Within DFT-LDA, the (11-20) surface of CuSi2P3 (P3m1) (7.5 Å film) is found to have a work function of 4.9 eV.
A (100) slab of ordered TiGe0.5Si1.5 (C2) (thickness t = 8.4 Å) was studied in DFT (PBEsol), where its work function equals 4.3 eV.
Within r2SCAN meta-GGA, the (0001) surface of beta-MoSi2 (P6222) (11.0 Å film) is found to have a work function of 4.1 eV. When MoSi2 (I4/mmm) is measured, the work function is 4.5 eV.
Within DFT-LDA, a (110)-oriented film of Sn (tin) (thickness of about 12 Å, with substitution of the outermost Sn by Si) is found to have a work function of 4.9 eV.
Within DFT (PBEsol), a (100) slab of Si3C (Pmn21) (thickness t = 5.0 Å) is found to have a work function of 4.6 eV.
A (10-10) film of Ti (about 14 Å thick, with Nb for the outermost Ti) was studied in DFT (PBEsol), where its work function equals 3.9 eV.
Within DFT (PBE), a (100) slab of double perovskite Sr2CoReO6 (thickness t = 5.6 Å) (remark: not the ground state) is found to have a work function of 3.7 eV.
Cl substituting for S (next to 1 Ta and 2 W) in a sheet of TaWS4 (4.17% Cl) was studied in DFT (PBE) (remark: doubtful), where its work function equals 5.8 eV.
Within DFT-LDA, a 2D sheet of ordered FeS0.5Se0.5 (P4mm) (1 ML) (remark: doubtful) is found to have a work function of 5.0 eV.
Within DFT (PBE), the (010) surface of BaSr (Cmmm) (13.4 Å film) is found to have a work function of 2.6 eV.
Within DFT-LDA, a (100) slab of Ni2GaBi (Pmn21) (thickness t = 4.0 Å) is found to have a work function of 4.6 eV.
Within DFT-LDA, a (001) slab of MnP-type palladium monosilicide (Pnma) (thickness t = 9.1 Å) is found to have a work function of 4.9 eV.
A (110) slab of PdZnAl (F-43m) (thickness t = 6.2 Å) was studied in DFT (PBE), where its work function equals 4.2 eV.
Within DFT (PBE), a (001) slab of NbWMo (Cmcm) (thickness t = 4.6 Å) is found to have a work function of 4.4 eV.
Within r2SCAN meta-GGA, the (110) surface of IrCoCdSi (P4mm) (6.0 Å film) (remark: doubtful) is found to have a work function of 4.6 eV.
Within DFT (PBE), a (001) slab of Ta4N5 (I4/m) (thickness t = 4.3 Å) is found to have a work function of 3.0 eV.
A (111) slab of L12 VPt3 (thickness t = 9.0 Å) was studied in DFT-LDA, where its work function equals 5.6 eV.
A (010) slab of SrPb (Cmcm) (thickness t = 18.6 Å) was studied in r2SCAN meta-GGA, where its work function equals 2.2 eV.
Within r2SCAN meta-GGA, the (10-10) surface of NiAs-type PtSn (P63/mmc) (10.7 Å film) (remark: doubtful) is found to have a work function of 4.5 eV.
Within DFT-LDA, a (110) slab of TiAg (P4/nmm) (thickness t = 4.0 Å) is found to have a work function of 4.2 eV.
Within DFT (PBEsol), the (100) surface of TiNbGe2Si2 (C2) (4.3 Å film) is found to have a work function of 4.5 eV.
Within PBE+D3(BJ), a 2D sheet of Hf2ZrNb2S10 (Cm) (1 ML) is found to have a work function of 5.7 eV.
The (010) surface of Ni2GeSi (P21/m) (5.1 Å film) was studied in DFT (PBE), where its work function equals 4.5 eV.
Within DFT (PBEsol), a (110) slab of TiNbGe4 (F222) (thickness t = 4.3 Å) is found to have a work function of 4.5 eV.